{"compound": "H-doped Pt at 400 K", "method": "DFT-r2SCAN", "ΔE_seg (deepest site) [eV]": -0.618, "solute relaxation volume [Å^3]": 4.03}